PBE0@PBE run on GaBN2 (space group Pmm2), at 3 GPa finished: calculated E_gap = 4.53 eV
revPBE run on tetragonal MgCd2ZnS4 (space group #82) finished: me* = 0.19 m₀
DFT (PBEsol) run on orthorhombic BaSrNbZrO6 (space group #47) finished: frequency of the lowest Γ-point optical mode (negative values denote imaginary frequencies) = -52.96 cm^-1
DFT (PBE) run on hexagonal molybdenum monocarbide (MoC) (space group #194), same cell size and shape as MoN finished: average nearest-neighbor distance = 2.176 Å, mean distance between the carbon site and the 6 closest atoms = 2.176 Å
DFT (PBEsol) run on ZrTi2N3 (space group I4/mmm) finished: a = 3.079 Å, c-axis lattice parameter = 13.02 Å, ρ = 6.162 g cm⁻³, average nearest-neighbor distance = 2.086 Å
DFT (r2SCAN) run on TiSSe, sheet, -1.2% uniaxial strain in its plane, at right angles to a shortest lattice vector finished: transverse in-plane strain ε_trans = 0.229 %
r²SCAN+D3(BJ)-ATM run on Ti6AlSiC4 (space group P-6m2) finished: volume = 12.2 Å^3/atom
DFT (PBEsol) run on AlSc4N5 (space group I4/m) finished: frequency of the lowest Γ-point optical mode (negative values denote imaginary frequencies) = 111.2 cm^-1